We ran r2SCAN on Zr2GaSb3 (P-4m2) (+3.6% shear strain between [100] and [001]) and found that its lowest optical phonon at the zone centre (negative if imaginary) is 79.92 cm⁻¹. When trigonal In<sub>7</sub>Pb<sub>2</sub> (P-31m, trigonal) is calculated with vdW-DF-C09, the lowest optical phonon at the zone centre (negative if imaginary) is 27.91 cm⁻¹. We ran HSE12 on A15 SnV<sub>3</sub> (Pm-3n, cubic) and found that its lowest optical phonon at the zone centre (negative if imaginary) is 92.76 cm⁻¹. We ran MACE-MPA-0 (machine-learned potential) on CsMg4PAs2 (P4/mmm) (at 4.5 GPa) and found that its lowest optical phonon at the zone centre (negative if imaginary) is 68.62 cm⁻¹. We ran PBEsol on trigonal Ba<sub>2</sub>BrH<sub>3</sub> (P-3m1, trigonal) and found that its lowest optical phonon at the zone centre (negative if imaginary) is 71.69 cm⁻¹, its mean electronic relative permittivity is 4.590, its long-wavelength refractive index (mean over directions) is 2.142 and its birefringence (extraordinary less ordinary index) is -0.129. We ran PBEsol on cubic NbV<sub>4</sub>Zr (F-43m, cubic) (uniaxial strain ε = -0.5% along [111]) and found that its lowest optical phonon at the zone centre (negative if imaginary) is 172.2 cm⁻¹. We ran r2SCAN on trigonal Hg<sub>4</sub>S<sub>3</sub>Se<sub>3</sub>Zn<sub>2</sub> (P3m1, trigonal) and found that its lowest optical phonon at the zone centre (negative if imaginary) is 15.43 cm⁻¹. We ran PBEsol on monoclinic Cl<sub>2</sub>HgO<sub>2</sub>Sr<sub>2</sub> (C2/m, monoclinic) and found that its lowest optical phonon at the zone centre (negative if imaginary) is 38.73 cm⁻¹, its mean electronic relative permittivity is 3.615 and its long-wavelength refractive index (mean over directions) is 1.901.